Within r²SCAN, V substituting for Ti in SnB2TiO6 [R-3] (1 in 4) (remark: doubtful: the run may have ended in a false, metastable or unconverged electronic or spin state) is found to have an energy of substitution of 2.57 eV. A slab model of the (10-10) surface of RbVBr3 (slab thickness of about 13 Å) was studied in r²SCAN, where its electron affinity (EA) equals 1.82 eV. Within r²SCAN, the (1 1 0) face of Sc5ZrIn4 [P4/mmm] (film 4.6 angstroms in thickness) is found to have a density of states within about 0.2 eV of the Fermi energy of 1.051 states/eV per atom. The (1 0 1) face of Fe2Ir3Zn [P4/mmm] (film 10.4 angstroms in thickness) was studied in HSE (remark: doubtful: it includes the strain energy of another functional's geometry), where its E_surf equals 2.21 J m-2. V_Ru× (next to 12 Ru) in Ru2Rh [P-3m1] (supercell of 54 atoms) was studied in r²SCAN, where its density of states within about 0.4 eV of the Fermi energy equals 1.015 states/eV per atom. Within r²SCAN, NbRu3 [I4/mmm] is found to have a density of states within about 0.4 eV of the Fermi energy of 1.024 states/eV per atom. Ta8Co [I4/mmm] was studied in r2SCAN+rVV10, where its calculated band gap equals 0.00 eV. The (1 1 0) face of Sc5Ag4Zn [P4/mmm] (film 7.2 angstroms in thickness) was studied in r²SCAN, where its E_surf equals 1.31 J m-2. Within LDA, Cs2CdGeS3O [P1] (remark: doubtful: it includes the strain energy of another functional's geometry) is found to have an alloy formation enthalpy from the I-4 parent compounds Cs2CdGeO4 and Cs2CdGeS4 of 11.06 meV atom⁻¹. The (11-20) face of rubidium oxide [R-3m] (film 8.3 angstroms in thickness) was studied in GGA-PBEsol, where its ionization energy equals 2.02 eV. The (0 0 1) face of RhSb [Pnma] (film 12.6 angstroms in thickness) was studied in HSE, where its calculated band gap equals 0.00 eV. The (0 1 0) face of ScIn2N3 [Immm] (film 11.6 angstroms in thickness) was studied in r2SCAN+rVV10+SOC, where its E_surf equals 1.26 J m-2. Within PET-MAD-S 1.6 (machine-learned potential), PbSn2Te3 [Immm] is found to have a formation energy per atom of -0.36 eV per atom. Within r²SCAN, Na3LiO4 [Cm] is found to have a formation energy per atom of -1.26 eV per atom. Within LDA, V_As× (next to 3 Al and 1 Ga) in Ga3Al3N4As2 [P3m1] (supercell of 36 atoms) is found to have a density of states within about 0.4 eV of the Fermi energy of 0.108 states/eV per atom. Within HSE, a slab model of the (101) surface of Sc2ZrGa2 (~12 Å thick, indexed on the ordered crystal's axes) is found to have a calculated band gap of 0.00 eV.